First-principles data

According to r2SCAN meta-GGA, the (1 1 -1) face of O6Pt2Sn (#14) has an electron work function of 6.88 eV.